First-principles data

Q: What does LAK give for InB4P4Sb (space group I-4) (cell parameters taken from GaB4P4Sb)?
A: The theoretical smallest direct gap is 2.047 eV.

Task: estimate the MACE-MPA-0 (machine-learned potential) result for ZnLaYAl (space group F-43m).
Answer: shear modulus (Hill average) 30.10 GPa, Young's modulus (Hill average) 75.95 GPa, elastic constant C11 77.53 GPa, elastic constant C12 40.82 GPa, elastic constant C44 41.94 GPa and Poisson's ratio (Hill average) 0.261

Task: estimate the HSE12s result for In2BN2P (space group Imm2).
Answer: theoretical band gap 0.81 eV

Q: What does hybrid DFT (HSE06) give for BePb2S3 (space group Immm)?
A: The energy of formation is -0.41 eV per atom.